DFT results

Calculations on Cu replacing Ru (Cu(Ru)) in ruthenium aluminide (Pm3̄m) (CsCl-type structure, 108-site supercell) with DFT (r2SCAN) (remark: not checked against measurements) yield a site preference energy relative to Cu on the Al site, in the Ru-rich limit of 0.72 eV. With DFT (r2SCAN), we obtain for C at an interstitial site (Cᵢ) in tungsten (Im3̄m) (periodic simulation cell of 108 sites) (remark: not checked against measurements) an E_f(off-center C_W) − E_f(this site), with any replaced atom at its bulk chemical potential of 1.50 eV.